Calculations on an Al atom (bonded to 2 C and Cl, and to 2 Ru and Al of the surface) of intact adsorbed AlMe2Cl on bare RuAl(110) (coverage 1.00 per nm²) with PBEsol ΔSCF on r2SCAN+rVV10 geometries (remark: not checked against measurements; at best metastable, as a reacted form is lower) yield a core-level Al 2p3/2 binding-energy shift (relative to Al bonded to 2 C and Cl in gaseous AlMe2Cl, after adding the adsorbate-free surface's work function) of -2.68 eV.

With PBEsol ΔSCF on r2SCAN+rVV10 geometries, we obtain for a surface Al atom (bonded to 4 O and F, and to F of the adsorbate; 1.7 Å below the adsorbate-free surface's top heavy atom) beside intact adsorbed XeF2 on F-terminated amorphous Al2O3 (7.2 F nm⁻²) (adsorbate coverage of 0.90 per nm²) (remark: its lab check passed, but had no case like this; one small patch, and a learned potential made the glass; the surface is metastable, as it has a lower form; at best metastable, as a reacted form is lower) a core-level Al 2p3/2 binding-energy shift (relative to the substrate's own line) of 0.69 eV.

With r2SCAN ΔSCF on r2SCAN+rVV10 geometries, we obtain for a surface Al atom (bonded to 6 Ni and 3 Al, and to F of the adsorbate; 0.1 Å above the adsorbate-free surface's top heavy atom) beside reacted CF2 (split into CF (on Al and Ni) and F (on Al)) on clean (110) surface of NiAl (adsorbate coverage of 1.08 per nm²) (remark: its lab check passed, but had no case like this; other products may be lower) a core-level Al 2p3/2 binding-energy shift (relative to the substrate's own line) of 0.48 eV, an initial-state part of the Al 2p3/2 shift (relative to the substrate's own line) of 0.62 eV and a final-state (screening) part of the Al 2p3/2 shift (relative to the substrate's own line) of -0.14 eV.

With HSE06 ΔSCF on r2SCAN+rVV10 geometries, we obtain for a surface Al atom (bonded to 3 N, and to Cl of the adsorbate; 0.1 Å below the adsorbate-free surface's top heavy atom) beside reacted SiCl4 (split into Cl3Si (on Al and N) and Cl (on Al)) on clean (10-10) surface of AlN (adsorbate coverage of 1.08 per nm²) (remark: its lab check passed, but had no case like this; other products may be lower) a core-level Al 2p3/2 binding-energy shift (relative to the substrate's own line) of 0.47 eV.